First-principles data

Hf₅W₄ (I4/mmm) was studied in r²SCAN, where its crystallographic density D_x equals 15.82 g/cc, its avg. NN distance r_NN equals 2.778 Å, its lattice constant a equals 10.18 Å, its lattice parameter c equals 3.297 Å and its average distance from the Hf site to its first coordination shell equals 3.117 Å.
Within GGA-PBEsol, LaLuAl2O6 (R32) is found to have a crystallographic density D_x of 7.416 g/cc, an avg. NN distance r_NN of 1.976 Å, a lattice constant a of 5.297 Å, a lattice parameter c of 12.82 Å and a mean distance d_avg of the 3 nearest atoms from the Lu site of 2.226 Å.
Within GGA-PBEsol, YSbS (P4/nmm) is found to have a crystallographic density D_x of 5.833 g/cc, an avg. NN distance r_NN of 2.762 Å, a lattice constant a of 4.030 Å, a lattice parameter c of 8.510 Å and a mean distance d_avg of the 2 nearest atoms from the Sb site of 2.849 Å.
EuPt₅ (P6/mmm) was studied in GGA-PBEsol, where its crystallographic density D_x equals 17.34 g/cc, its avg. NN distance r_NN equals 2.741 Å, its lattice constant a equals 5.342 Å, its lattice parameter c equals 4.368 Å and its average distance from the Pt site to its first coordination shell equals 2.673 Å.